DFT results

Na9Li16Lu6Ir5 (P4/mmm) | r²SCAN, for the best-conducting or the mean polarisation (remark: above a zero of ε1 at 3.92 eV that is too damped to count) | energy of the lowest plasmon for the best-conducting or the mean polarisation 10.19 eV
tetragonal Al2Zn2Sr (I4/mmm) | r²SCAN+rVV10, for the best-conducting or the mean polarisation | energy of the lowest plasmon for the best-conducting or the mean polarisation 12.72 eV
LiMg2In2 (C2/m) | r²SCAN, for the best-conducting or the mean polarisation | energy of the lowest plasmon for the best-conducting or the mean polarisation 11.35 eV
cubic Pd4ScLu3 (Im-3m), wavelength: 633, thickness: 10 | PBEsol, for the best-conducting or the mean polarisation | energy of the lowest plasmon for the best-conducting or the mean polarisation 11.43 eV
In4NbMoS4 (Pm), wavelength: 633, thickness: 10 | r²SCAN, for the best-conducting or the mean polarisation | energy of the lowest plasmon for the best-conducting or the mean polarisation 9.14 eV
orthorhombic Ti2AlO5 (Cmcm) | r²SCAN, for the best-conducting or the mean polarisation | energy of the lowest plasmon for the best-conducting or the mean polarisation 1.38 eV
tetragonal Ga4Zn4Au (I4/mmm) | r²SCAN, for the best-conducting or the mean polarisation | energy of the lowest plasmon for the best-conducting or the mean polarisation 13.99 eV
tetragonal In4MgLi (P4/mmm), wavelength: 300, thickness: 10 | PBE, for the best-conducting or the mean polarisation | energy of the lowest plasmon for the best-conducting or the mean polarisation 10.91 eV
hexagonal Ga6CaBa2 (P6/mmm) | r²SCAN, for the best-conducting or the mean polarisation (remark: above a zero of ε1 at 0.55 eV that is too damped to count) | energy of the lowest plasmon for the best-conducting or the mean polarisation 10.97 eV
KMo3S3 (P63/m), wavelength: 633, thickness: 10 | r²SCAN+rVV10, for the best-conducting or the mean polarisation | energy of the lowest plasmon for the best-conducting or the mean polarisation 0.85 eV | photon energy at which transitions between bands give an ε2 of 1 for the best-conducting or the mean polarisation 2.04 eV
monoclinic ZrTe3 (zirconium tritelluride) (P21/m), wavelength: 633, thickness: 10 | r²SCAN, for the best-conducting or the mean polarisation | energy of the lowest plasmon for the best-conducting or the mean polarisation 17.40 eV
Heusler InPd2Lu (Fm-3m) | r²SCAN, for the best-conducting or the mean polarisation | energy of the lowest plasmon for the best-conducting or the mean polarisation 12.22 eV
double perovskite IrLuBa2O6 | r²SCAN, for the best-conducting or the mean polarisation | energy of the lowest plasmon for the best-conducting or the mean polarisation 0.95 eV
CaPdAs (Pnma) | r²SCAN, for the best-conducting or the mean polarisation | energy of the lowest plasmon for the best-conducting or the mean polarisation 1.87 eV
rhombohedral MoIn2S2 (R3m) | r²SCAN+rVV10, for the best-conducting or the mean polarisation (remark: above a zero of ε1 at 4.22 eV that is too damped to count) | energy of the lowest plasmon for the best-conducting or the mean polarisation 9.24 eV
tetragonal Bi4PbHg3Na2 (P4/mmm) | r²SCAN+rVV10, for the best-conducting or the mean polarisation | energy of the lowest plasmon for the best-conducting or the mean polarisation 5.33 eV
tetragonal HfSiSe (hafnium silicon selenide) (P4/nmm), wavelength: 633, thickness: 10 | PBEsol, for the best-conducting or the mean polarisation | energy of the lowest plasmon for the best-conducting or the mean polarisation 20.15 eV
Ca2In3Al (P3m1) | r²SCAN, for the best-conducting or the mean polarisation | energy of the lowest plasmon for the best-conducting or the mean polarisation 11.82 eV
cubic Al2PdRu (Fm-3m) | r²SCAN, for the best-conducting or the mean polarisation | energy of the lowest plasmon for the best-conducting or the mean polarisation 20.01 eV
orthorhombic Sn5Sc (Cmcm), wavelength: 633, thickness: 10 | PBEsol, for the best-conducting or the mean polarisation | energy of the lowest plasmon for the best-conducting or the mean polarisation 13.91 eV
cubic In3Pd4Mg (Im-3m), wavelength: 633, thickness: 10 | PBEsol, for the best-conducting or the mean polarisation (remark: above a zero of ε1 at 2.23 eV that is too damped to count) | energy of the lowest plasmon for the best-conducting or the mean polarisation 12.22 eV
CaHgTl (P-6m2), wavelength: 633, thickness: 10 | PBEsol, for the best-conducting or the mean polarisation (remark: above a zero of ε1 at 2.54 eV that is too damped to count) | energy of the lowest plasmon for the best-conducting or the mean polarisation 6.33 eV
hexagonal Pt2Ba (P6/mmm) | r²SCAN, for the best-conducting or the mean polarisation | energy of the lowest plasmon for the best-conducting or the mean polarisation 8.37 eV
tetragonal ZrBaSe2 (P4/mmm) | r²SCAN, for the best-conducting or the mean polarisation | energy of the lowest plasmon for the best-conducting or the mean polarisation 0.74 eV
LiPt2Zn (Fm-3m) | r²SCAN, for the best-conducting or the mean polarisation | energy of the lowest plasmon for the best-conducting or the mean polarisation 17.66 eV
tetragonal Ni2BaP2 (I4/mmm) | r²SCAN, for the best-conducting or the mean polarisation (remark: above a zero of ε1 at 1.94 eV that is too damped to count) | energy of the lowest plasmon for the best-conducting or the mean polarisation 13.09 eV
NaLi3Au2In2 (P-4m2) | r²SCAN, for the best-conducting or the mean polarisation | energy of the lowest plasmon for the best-conducting or the mean polarisation 2.84 eV
orthorhombic NiYSi (Pnma) | r²SCAN, for the best-conducting or the mean polarisation (remark: above a zero of ε1 at 1.23 eV that is too damped to count) | energy of the lowest plasmon for the best-conducting or the mean polarisation 15.90 eV
tetragonal In2CaTe (I4/mmm) | r²SCAN+rVV10, for the best-conducting or the mean polarisation (remark: above a zero of ε1 at 2.89 eV that is too damped to count) | energy of the lowest plasmon for the best-conducting or the mean polarisation 12.84 eV
hexagonal Ga6Y2Ca (P6/mmm) | r²SCAN, for the best-conducting or the mean polarisation (remark: above a zero of ε1 at 1.17 eV that is too damped to count) | energy of the lowest plasmon for the best-conducting or the mean polarisation 13.82 eV
rhombohedral Zn3Ba2I (R-3m) | r²SCAN+rVV10, for the best-conducting or the mean polarisation | energy of the lowest plasmon for the best-conducting or the mean polarisation 10.21 eV
trigonal Zr2CCl2 (P-3m1) | r²SCAN, for the best-conducting or the mean polarisation | energy of the lowest plasmon for the best-conducting or the mean polarisation 10.00 eV